First-principles data

When Si substituting for Co at the coincidence interface of B20 CoSi(001) with bcc Ta(110) (interfacial area of 1.15 nm² per antisite, 6:15 surface-cell matching, rotated 1°, strains of 2.7% and -3.2% applied to Ta) is calculated with DFT (PBEsol) (remark: the same calculation in r2SCAN missed its lab check; an idealized interface, with no sites tried inside the Ta; the interface was relaxed in a higher electronic state; the conductor would break within itself first), the Rice-Wang change in the work of separation per antisite atom, antisite on the Ta fracture surface (negative if embrittling) is 0.09 eV.
We ran RPBE on Ti substituting for Si at the Σ11 (113)[1-10] symmetric tilt grain boundary in fluorite CoSi2 (1.07 solute atoms per nm²) (remark: not checked against measurements) and found that its segregation energy at the most favourable site relative to the corresponding bulk CoSi2 site, negative if bound is -0.51 eV.
We ran r2SCAN meta-GGA on Si substituting for Ti at the asymmetric 82° grain boundary (-1 3 -2)/(-1 0 1) in C54 TiSi2 (lowest arrangement found, 2.48 antisite atoms per nm², with a the shortest axis and c the longest) (remark: not checked against measurements) and found that its total segregation energy divided by the number of antisite atoms (from substitutional sites in bulk TiSi2, negative if bound) is -2.30 eV.
When a C dangling bond (backed by three Si) near the interface of nitrided SiO2 on 4H-SiC(11-20) (0.8 Å into the 4H-SiC from interface 2, Fermi level at the VBM of 4H-SiC, against H2 molecules) is calculated with HSE06 hybrid DFT (remark: one site in one model; not checked against measurements), the ΔE_f (q = +1) from the H-terminated site is 2.56 eV, the ΔE_f (q = 0) from the H-terminated site is 2.20 eV and the ΔE_f (q = -1) from the H-terminated site is 3.93 eV.